DFT results

1. Co3Cu (Imm2, No. 44): GGA-PBEsol net magnetization 1.19 μB per atom
2. As2CdHgP2 (C222, No. 21), 2:2 superlattice: r²SCAN average distance d_avg from P to the 4 nearest atoms 2.464 Å
3. At2Pb, nanosheet, bilayer, one layer rotated by 180°, At directly above At: rev-vdW-DF2 theoretical lowest direct band-gap energy E_dir 2.048 eV
4. BaBrPb (R-3m, No. 166): r²SCAN E_f -1.61 eV per atom
5. scandium(III) selenide, nanosheet, parallel bilayer, Se-on-Se stacking: r²SCAN electron affinity χ 4.89 eV
6. Ta2Pd (I4/mcm): TM density of states within about 0.4 eV of the Fermi energy 0.862 states/eV per atom
7. CoNi2Pd (R-3m, No. 166): BEEF-vdW theoretical bandgap 0.00 eV
8. half-Heusler PtSbYb: optB88-vdW (remark: 4f levels left out) theoretical bandgap 0.00 eV
9. CdMgSeTe (Cm, No. 8), 4:4 superlattice: AM05 (remark: doubtful: it includes the strain energy of another functional's geometry) E_f -0.67 eV per atom
10. Ir4Sb4ScTa2Y (Pm, No. 6), 1:1 superlattice: GGA-PBEsol (remark: doubtful: the result may have an error that comes from the set-up or the analysis) hole conductivity effective mass (directional harmonic mean) 0.720 m₀
11. Cu2MoTi3 (P4/mmm, No. 123): GGA-PBEsol E_f -0.10 eV per atom
12. CuAl2-type dichromium boride: GGA-PBEsol theoretical bandgap 0.00 eV [measured: band gap 0 eV (tetragonal, metallic, no gap)]
13. CoIrLiSi (P3m1, No. 156), 3:3 superlattice: r²SCAN atomic volume 11.1 Å^3/atom
14. Nb3Ta3Zn2 (R-3, No. 148), 2:2 superlattice: MS-B86bl density of states within about 0.4 eV of the Fermi energy 1.168 states/eV per atom
15. 1T-niobium disulfide: rVV10 density of states within about 0.4 eV of the Fermi energy 0.557 states/eV per atom
16. CaIMgSb, nanosheet, 180°-twisted bilayer, I-on-Ca stacking: r²SCAN+D3(BJ) bilayer binding energy 0.179 J/m2
17. MgP2 (I4122): r²SCAN hole conductivity effective mass (directional harmonic mean) 0.359 m₀, modulus of rigidity (Hill average) 25.13 GPa, VRH Young's modulus 64.64 GPa, second-order elastic constant C11 62.16 GPa, second-order elastic constant C12 45.47 GPa, second-order elastic constant C13 34.14 GPa
18. BrCeCsI5K (Cm, No. 8), 1:1 superlattice: MACE-MPA-0+D3(BJ) (machine-learned potential) E_f -1.71 eV per atom
19. Ta2Mo3W3 (Pmmm), 1 + 1 superlattice: EAM (force field) bulk modulus B 262 GPa
20. BaLa2O2 (I4/mmm, No. 139): HSE density of states within about 0.4 eV of the Fermi energy 0.688 states/eV per atom
21. Ge3Si3Y2 (Amm2, No. 38), 1:1 superlattice: TASK density of states within about 0.4 eV of the Fermi energy 0.282 states/eV per atom
22. AsBiGaIn (P-4m2, No. 115), 2:2 superlattice: r²SCAN atomic volume 30.1 Å^3/atom
23. α-titanium: MS-B86bl density of states within about 0.4 eV of the Fermi energy 1.198 states/eV per atom
24. CaSi4U (I-4m2, No. 119), 1:1 superlattice: r²SCAN (remark: doubtful: it relaxed to a cell whose proportions differ from the given one's by over 8%) E_f -0.38 eV per atom